| Formula | Symmetry | Case | Theory | Result | lab value |
|---|---|---|---|---|---|
| Br3CdIn | #63 | - | r2SCAN+rVV10 | formation energy -0.92 eV/atom | - |
| ordered Cs0.6Rb0.4Br0.4Cl0.6 | #123 | - | r2SCAN+rVV10 | density 4.08 g/cm³; energy above competing phases 15 meV/atom; cohesive energy 3.28 eV/atom | - |
| AgF6Ni2Rb | #123 | - | r2SCAN+U | largest atomic moment 1.74 μB; magnetisation 0.00 T; lead of parallel spins over the best other order -70.6 meV per magnetic atom | - |
| K4Te4Zr | #114 | - | GGA-PBE | calculated band gap 2.08 eV | - |
| copper(II) hydroxyfluoride | #4 | - | r2SCAN+rVV10 | lead of parallel spins over the best other order -38 meV per magnetic atom | - |
| PaTaO5 | Pma2 | - | GGA-PBEsol | density 8.23 g/cm³ | - |
| MAX-phase Hf2NSn | - | - | r²SCAN | net magnetic moment 0.00 μB/atom | - |
| NiO3Tc | #148 | double counting: following, kelvin: 600 | PBEsol+DMFT at 600 K, paramagnetic | paramagnet's gap by DMFT 1.0 eV; paramagnet's largest lasting local moment along one axis by DMFT 2.6 μB; largest instantaneous local moment along one axis by DMFT 2.81 μB | - |
| GaGeK | #194 | - | HSE | calculated least direct gap 1.03 eV | - |
| Al2MoO6 | #136 | - | HSE | calculated least direct gap 2.21 eV | - |
| lithium silicofluoride | #149 | - | HSE06, on the structure from PBE0 | electronic permittivity in HSE06 1.87 | - |
| F2Ni5O10V2 | #1 | - | r2SCAN+rVV10 | net magnetic moment 0.00 μB/atom | - |
| Fe2Ga2S5 | #164 | - | r2SCAN+rVV10 | density 4.02 g/cm³; energy above competing phases 42 meV/atom; cohesive energy 4.13 eV/atom | - |
| BiTeF | P3m1 | - | HSE | calculated band gap 1.60 eV | - |
| LiO4PbV | #43 | - | r²SCAN | density 5.82 g/cm³; energy above competing phases 82 meV/atom; cohesive energy 5.09 eV/atom | - |
| Rh3Sn | #194 | - | r²SCAN | shear modulus 82 GPa; Young's modulus 218 GPa | - |
| rhombohedral ferric fluoride | - | - | r2SCAN+U | largest altermagnetic splitting 0.14 eV; lead of the best altermagnetic order over the best other 41.4 meV per magnetic atom | - |
| KIn2F7 | Cmmm | - | r²SCAN | calculated least direct gap 4.51 eV | - |
| Cd5Cs4Cu2Se8 | #23 | - | r2SCAN+rVV10 | density 5.57 g/cm³; cohesive energy 3.01 eV/atom | - |
| NiSbSc6Te | #174 | - | GGA-PBE | net magnetic moment 0.15 μB/atom | - |
| MnNaTe2 | #7 | - | r²SCAN | volume 30.9 Å³/atom | - |
| anhydrous magnesium sulfate | #82 | - | HSE | calculated band gap 7.39 eV | - |
| GdMg7 | #225 | - | r²SCAN | formation energy 0.01 eV/atom | - |
| layered alpha-lithium aluminium oxide | - | - | PBE0 | calculated least direct gap 9.32 eV; density 3.43 g/cm³; energy above competing phases -82 meV/atom | density = 3.41 g/cm³ (α) |
| LiTaTeO6 | P-1 | - | r²SCAN | density 6.68 g/cm³; cohesive energy 5.28 eV/atom | - |
| LaBO3 | Pnma | gap: HSE06, wavelength: 589, thickness: 500 | r2SCAN with independent particles and HSE06's gap | electronic permittivity by independent particles 3.35 | - |
| Ag3Ra2Sb3Sr | #182 | - | HSE | calculated band gap 0.65 eV | - |
| Be2MnPt | #216 | - | r²SCAN | density 9.46 g/cm³; energy above competing phases 263 meV/atom; cohesive energy 4.43 eV/atom; states at Fermi level 0.40 per eV per atom | - |
| MgMn3NCl5 | P-1 | - | r2SCAN+U+rVV10 | volume 19.2 Å³/atom | - |
| BKO4Si | #173 | - | r²SCAN | density 2.89 g/cm³; cohesive energy 6.01 eV/atom | - |
| tin sesquiselenide | #63 | - | GGA-PBE | net magnetic moment 0.00 μB/atom | - |
| CoCsF7Ni | #99 | - | r2SCAN+U | calculated band gap 0.99 eV | - |